DFT results

compound, case, functional, remark, Bader charge on N in the ground state [e], atoms-in-molecules (AIM) charge on N with the core vacancy present and its charge counted [e]
AlN(10-10) slab with each top Al terminated by a single NH2 and each top N by a single H, "surface N atom (bonded to 3 Al, and to Zn of the adsorbate; 1.8 Å below the adsorbate-free surface's top heavy atom) beside the adsorbed product of the step N-H* + ZnEt2 → N-ZnEt* + C2H6, coverage 1.08 × 10¹⁴ cm⁻²", r2SCAN on r2SCAN+rVV10 geometries, the product may have lower forms, -2.22, -1.68